crystal, space group, case, method, calculated bandgap energy [eV], experiment
scheelite-type barium molybdate, "I41/a, no. 88", uniaxial strain ε = +1.5% along [100], vdW-DF2, 4.04, "unstrained BaMoO4 (scheelite, I41/a): optical gap = 4.3 eV (powder, solid-state synthesis at 900 C, crystallite size 154 nm, UV-Vis absorption)"